MgHg2Pb2S5 in Imm2 / PET-OMAD-S (machine-learned potential) / lowest optical phonon at the zone centre (negative if imaginary): -37.39 cm⁻¹
FeAuNi in I4mm / DFT (PBEsol) / lowest optical phonon at the zone centre (negative if imaginary): 113.0 cm⁻¹
YIn2S3 in P-3m1, on the lattice of YSc2S3 / hybrid DFT (HSE06) / lowest optical phonon at the zone centre (negative if imaginary): 100.3 cm⁻¹
ordered Sn0.25Si0.25Ge0.5 in Pm / DFT (r2SCAN) / lowest optical phonon at the zone centre (negative if imaginary): 49.86 cm⁻¹
MnAl in Pm-3m, +1% biaxial strain in the (111) plane / DFT (r2SCAN) / lowest optical phonon at the zone centre (negative if imaginary): 294.5 cm⁻¹
Na3TeF in Pm-3m / HSE12+SOC / lowest optical phonon at the zone centre (negative if imaginary): 109.0 cm⁻¹
HfCl4 in I-42m / PET-OMAD-S+D3(BJ) (machine-learned potential) / lowest optical phonon at the zone centre (negative if imaginary): 70.82 cm⁻¹
SrTe in P6_3/mmc / optB88-vdW / lowest optical phonon at the zone centre (negative if imaginary): 79.43 cm⁻¹
SrZn2O3 in Immm / DFT (PBEsol) / lowest optical phonon at the zone centre (negative if imaginary): 83.12 cm⁻¹
TeAsCl in P63mc, -1.2% uniaxial strain along [1-100] / HSE06+D3 / lowest optical phonon at the zone centre (negative if imaginary): 20.13 cm⁻¹
Ba2ScAgO4 in P4/mmm / MACE-MPA-0+D3(BJ) (machine-learned potential) / lowest optical phonon at the zone centre (negative if imaginary): 74.68 cm⁻¹
CaAuF5 in P-1, +0.5% biaxial strain in the (001) plane / DFT (PBEsol) / lowest optical phonon at the zone centre (negative if imaginary): 67.51 cm⁻¹ / mean electronic relative permittivity: 2.313 / long-wavelength refractive index (mean over directions): 1.521
TiTa4 in R-3m, -3.6% biaxial strain in the (0001) plane, other dimensions held / DFT (PBEsol) / lowest optical phonon at the zone centre (negative if imaginary): 109.9 cm⁻¹
Se2S in C2, +1% biaxial strain in the (010) plane / r2SCAN+D3(BJ) (remark: doubtful: it relaxed to a cell whose proportions differ from the given one's by over 8%) / lowest optical phonon at the zone centre (negative if imaginary): 108.8 cm⁻¹
Ta3Nb4 in I4/mmm, -0.8% biaxial strain in the (001) plane / DFT (PBEsol) / lowest optical phonon at the zone centre (negative if imaginary): 39.22 cm⁻¹
Hf4Ga2CN in P-3m1 / PET-MAD-S 1.6 (machine-learned potential) / lowest optical phonon at the zone centre (negative if imaginary): 56.26 cm⁻¹
PdCu4Sb in F-43m, +3.38% shear strain between [001] and [110] / hybrid DFT (HSE06) / lowest optical phonon at the zone centre (negative if imaginary): 15.83 cm⁻¹
MgZr3N in Pm-3m / SevenNet-0 (machine-learned potential) / lowest optical phonon at the zone centre (negative if imaginary): 106.7 cm⁻¹
Rb4ClBr3 in Pm-3m / PBEsol+D3(BJ) / lowest optical phonon at the zone centre (negative if imaginary): 30.02 cm⁻¹
K2MgZnAs2 in P-4m2 / PET-OMAD-S (machine-learned potential) / lowest optical phonon at the zone centre (negative if imaginary): 92.87 cm⁻¹ / mean lattice thermal conductivity at 300 K: 2.127 W/(m K) / lattice thermal conductivity across the c axis at 300 K: 2.709 W/(m K) / lattice thermal conductivity along the c axis at 300 K: 0.964 W/(m K) / mean lattice thermal conductivity at 300 K with a single isotope of each element: 2.147 W/(m K)
BeCdSe2 in I-42d / DFT (r2SCAN) / lowest optical phonon at the zone centre (negative if imaginary): 61.21 cm⁻¹ / mean lattice thermal conductivity at 300 K: 7.114 W/(m K) / lattice thermal conductivity across the c axis at 300 K: 7.471 W/(m K) / lattice thermal conductivity along the c axis at 300 K: 6.401 W/(m K) / mean lattice thermal conductivity at 300 K with a single isotope of each element: 7.332 W/(m K)
Sr2CN2F2 in P-3m1, +0.5% uniaxial strain along [1-100] / HISS / lowest optical phonon at the zone centre (negative if imaginary): 74.09 cm⁻¹
HfTi2Ag2NiAl3 in Amm2 / DFT (PBEsol) / lowest optical phonon at the zone centre (negative if imaginary): 97.00 cm⁻¹
wurtz-stannite Ag2CdSiS4, +1.2% shear strain between [010] and [100] / hybrid DFT (HSE06) / lowest optical phonon at the zone centre (negative if imaginary): 35.08 cm⁻¹